Computed values

Calculations on a C atom (in C4H13N2OZr; bonded to 3 H and N; C-N 1.47 Å; one of 3 alike) of the adsorbed product of the step O-Zr(NMe2)3* + H2O → O-Zr(NMe2)2(OH)* + HNMe2 (earlier: Zr(NMe2)4 binds at O-H and loses NMe2 as HNMe2) on SiO2(101) (α-cristobalite, single SiOH: 4.9 nm⁻²) (adsorbate coverage of 0.61 per nm²) with HSE06 ΔSCF on r2SCAN+rVV10 geometries (remark: not checked against measurements; the product may have lower forms) yield a shift in C 1s binding energy from C bonded to 3 H and N in gas-phase Zr(NMe2)4 (mean over 8 atoms) of 0.14 eV.
Calculations on a C atom (in CHF2; bonded to H and 2 F, and to O of the surface) of reacted CF2 (turned into CHF2 (with H from the slab, on Hf and O)) on OH-terminated amorphous HfO2 (6.7 OH nm⁻²) (adsorbate coverage of 0.84 per nm²) with r2SCAN ΔSCF on r2SCAN+rVV10 geometries (remark: not checked against measurements; one small patch, and a learned potential made the glass; other products may be lower) yield a C 1s chemical shift referenced to the carbon atom bonded to 2 F in the free CF2 molecule of -3.13 eV, a C 1s initial-state shift vs. C bound to 2 F in CF2(g) of -0.71 eV and a final-state contribution to the C 1s core-level shift relative to C bonded to 2 F in gas-phase CF2 of -2.42 eV.